Formula & Space group & System & Method & Remark & Result \\
\hline
Ca3GaAs3 & No. 62 & electrons in the conduction band & r2SCAN + SOC & The undoped crystal's own electrons and holes change the coefficient by 10 μV/K or more up to 10¹⁸ per cm³ at 900 K, and the second set's often at heavier doping and lower temperature too. Those values hang on the gap, and on giving electrons and holes the same relaxation time. r2SCAN usually makes a gap too narrow. HSE06 gives these bands a gap of 0.95 eV & Seebeck coefficient S at T = 600 K and doping concentration 1e+18 cm⁻³ -551 μV/K; Seebeck coefficient S at T = 600 K and doping concentration 1e+19 cm⁻³ -356 μV/K; Seebeck coefficient S at T = 600 K and doping concentration 1e+20 cm⁻³ -166 μV/K; Seebeck coefficient S at T = 600 K and doping concentration 1e+21 cm⁻³ -35 μV/K \\
SrAu2S4 & No. 88 & - & r²SCAN & - & static εr 11.0 \\